Crystal; Case; Functional; Remark; Result
H2O adsorbed on AlN(0001), with OH on three in four of the top Al atoms and H2O on the rest; coverage 1.00 per nm², intact; ωB97M-V//r2SCAN+rVV10; "not checked against measurements; the slab has an unscreened polarization field; the surface is metastable, as it has a lower form"; energy of adsorption, negative when adsorption is favorable -0.63 eV
SiHMe3 adsorbed on bare monoclinic HfO2(-111); coverage 0.76 per nm², intact; HSE06-D3//r2SCAN+rVV10; not checked against measurements; energy of adsorption, negative when adsorption is favorable -1.05 eV
atomic H adsorbed on GaN(0001), with three F for every four top Ga atoms; coverage 0.95 per nm²; HSE06-D3//r2SCAN+rVV10; "not checked against measurements; distant slab atoms move, so it may depend on the cell's size; the slab has an unscreened polarization field; a bond of the surface opens"; "energy of adsorption, negative when adsorption is favorable -1.47 eV; E(adsorbate/surface) − E(surface) − ½E(H2) 0.79 eV"
ZnEt2 adsorbed on β-Si3N4(0001) with 6.0 F and 6.0 NH per nm²; coverage 0.67 per nm², intact; ωB97M-V//r2SCAN+rVV10; not checked against measurements; energy of adsorption, negative when adsorption is favorable -0.59 eV
BBr3 on clean Cu(111); coverage 1.14 per nm², intact; vdW-DF2; "the same calculation in r2SCAN+rVV10 missed its lab check; at best metastable, as a reacted form is lower in r2SCAN+rVV10"; energy of adsorption, negative when adsorption is favorable -0.19 eV
acetylacetone (enol) adsorbed on bare TiN(111), ending in Ti; coverage 1.08 per nm², intact; rev-vdW-DF2; "the same calculation in r2SCAN+rVV10 missed its lab check; at best metastable, as a reacted form is lower in r2SCAN+rVV10"; energy of adsorption, negative when adsorption is favorable -4.32 eV
SiMe3(NMe2) adsorbed on Si(100)-(2×1), with one OH and one H on each dimer, and every OH on the same side of the row; coverage 0.85 per nm², intact; RPA+rSE@PBEsol//r2SCAN+rVV10; not checked against measurements; energy of adsorption, negative when adsorption is favorable -0.80 eV
SiF2 adsorbed on the Ni/Si-terminated NiSi(111) surface; -; RPBE//rev-vdW-DF2; "the same calculation in rev-vdW-DF2 missed its lab check; some starts fell apart, so it may be short-lived"; "E_ad (negative = bound) -1.73 eV; formation energy relative to HF(g), SiH4(g) and H2(g) -2.61 eV"
C2H2 on Mo(110) with 10.7 preadsorbed O atoms per nm²; 1.12 nm² cell; r2SCAN+rVV10//rev-vdW-DF2; "the same calculation in rev-vdW-DF2 missed its lab check on clean surfaces; the layer has a lower arrangement that the search missed"; "E_ad (negative = bound) -3.73 eV; ΔΔE_ads vs. clean surface (positive = weaker binding) 0.73 eV"
AlMe2Cl adsorbed on hydroxylated wurtzite ZnO(10-10), with 3.0 terminal OH, 3.0 bridging OH and 3.0 H2O per nm²; coverage 0.75 per nm², intact; ωB97M-V//r2SCAN+rVV10; "not checked against measurements; counts from the monomer, though the vapour can be largely dimers; a bond of the surface opens"; energy of adsorption, negative when adsorption is favorable -2.05 eV
TiCl4 adsorbed at the bare (110) facet of InP; coverage 0.68 per nm², intact; r2SCAN+rVV10; this method missed its lab check; energy of adsorption, negative when adsorption is favorable -1.27 eV
HBr adsorbed at the hydroxylated (111) facet of bixbyite-structured In2O3 bearing 3.4 bridging OH groups per nm²; coverage 0.56 per nm², intact; HSE06-D3//r2SCAN+rVV10; "not checked against measurements; at best metastable, as a reacted form is lower in r2SCAN+rVV10"; energy of adsorption, negative when adsorption is favorable -0.39 eV